First-principles data

## Al3RhWTi [Amm2, #38]
SevenNet-0 (machine-learned potential) results
remark: without LO-TO splitting
maximum zone-center phonon frequency (no LO-TO splitting): 302 cm-1

## SnAuHf6 [Pm-3, #200]
optB88-vdW results
remark: doubtful: it includes the strain energy of another functional's geometry
heat of formation: -0.24 eV per atom

## AuSrSi2P3 [P21/m, #11]
HSE06 results
theoretical energy gap: 1.19 eV

## TiSiC2 [P63mc, #186]
PBEsol results
remark: doubtful
static dielectric constant κ: 24.4